Q: What does r2SCAN+rVV10 give for BaYS2F (P4/mmm)?
A: The field gradient Vzz (Ba) is -1.62 ×10²¹ V/m², the field gradient's asymmetry (Ba) is 0.00, the quadrupole coupling size (Ba) is 9.27 MHz, the highest NQR line (Ba) is 4.63 MHz, the field gradient Vzz (Y) is -3.73 ×10²¹ V/m² and the field gradient's asymmetry (Y) is 0.00.

Q: What does r2SCAN+rVV10 give for Co2GeTa4Se12 (C2/m)?
A: The mean Bader charge (Co) is 0.23 e, the mean Bader charge (Ge) is 0.55 e, the mean Bader charge (Ta) is 1.74 e and the mean Bader charge (Se) is -0.66 e.

Q: What does r2SCAN+rVV10 give for MnPS3 (C2/m)?
A: The elastic constant (C46) is -1.4 GPa.

Q: What does r²SCAN give for Pd2ScLi (P4/mmm)?
A: The absorption of a small sphere in water (400 to 700 nm) is 24 μm²/μm³ and the absorption of a small sphere in water (700 to 1350 nm) is 6.5 μm²/μm³.

Task: estimate the r²SCAN result for Ga3Ni4V (P4/mmm).
Answer: states at the Fermi level per eV per atom of its element (V 3d) 1.07, states at the Fermi level per eV per atom of its element (Ni 3d) 0.54, states at the Fermi level per eV per atom of its element (Ga 4s) 0.037 and states at the Fermi level per eV per atom of its element (Ga 4p) 0.21

Q: What does r2SCAN+rVV10 shifted to the HSE06 gap give for InYNa2Br6 (R3)?
A: The refractive index at 589 nm (across c) is 1.96 and the refractive index at 589 nm (along c) is 1.95.

Task: estimate the r2SCAN+U+rVV10 result for CoYCsBr6 (C2).
Answer: electron mass (along b) 22 m_e and electron mass (at 2° from a) 29 m_e

Q: What does r2SCAN+rVV10 give for Y6SbTe2Se3 (C2/m)?
A: The volume is 26 Å³/atom.

Q: What does r²SCAN give for CoMnYSi2 (I-4m2)?
A: The electrons per atom (filled shells, Y 4d) is 2.3, the band centre from the Fermi level (filled shells, Y 4d) is -2.91 eV, the electrons per atom (filled shells, Mn 3d) is 5.8, the band centre from the Fermi level (filled shells, Mn 3d) is -2.93 eV, the electrons per atom (filled shells, Co 3d) is 8.0 and the band centre from the Fermi level (filled shells, Co 3d) is -1.97 eV.

Task: estimate the HSE06 result for Sc2Zn2O5 (R3m).
Answer: theoretical band gap 4.3 eV

Q: What does r²SCAN give for Sn2Nb2ZrHf (I4mm)?
A: The states at Fermi level with spin-orbit coupling is 0.47 per eV per atom.

Q: What does r²SCAN give for Ti2FePdBi2 (I-42d)?
A: The mean spins with what they induce (Ti) is 0.64 μB and the mean spins with what they induce (Fe) is 1.28 μB.

Task: estimate the HSE06 result for IrCuBa2O6 (I4/mmm).
Answer: theoretical least direct gap 1.88 eV

Task: estimate the r²SCAN result for Pd14CrMg (P4/mmm).
Answer: log moment slope with log volume 2.93 and hydrostatic bulk modulus 169 GPa

Q: What does r2SCAN+U give for CoCaO3 (P-1)?
A: The mean Bader charge (Ca) is 1.64 e, the mean Bader charge (Co) is 1.61 e and the mean Bader charge (O) is -1.08 e.

Task: estimate the r²SCAN result for Zn6PdBa (P4/mmm).
Answer: absorption of a small sphere in water (400 to 700 nm) 18 μm²/μm³ and absorption of a small sphere in water (700 to 1350 nm) 3.2 μm²/μm³